Calculated properties

The nearest metal to an H on metal at an O vacancy holding one H (charge -1; with two electrons trapped on metals) in low-density amorphous structure of InGaZnO$_4$ at 5.24 grams per cubic centimetre was studied in LAK ΔSCF on r2SCAN geometries (remark: not checked against measurements; a learned potential made the glass; without the cell's charged background, about 0.2 eV higher per unit of positive charge; some sites may ionize in a larger cell; most sites are probably less stable than at charge +1), where its core-level Zn 2p binding-energy shift (relative to its element's mean in the defect-free film, mean over 8 sites where that is Zn) equals 0.03 eV, its core-level Zn 2p binding-energy shift (relative to its element's mean in the defect-free film, lowest of 8 sites where that is Zn) equals -0.59 eV and its core-level Zn 2p binding-energy shift (relative to its element's mean in the defect-free film, highest of 8 sites where that is Zn) equals 0.54 eV.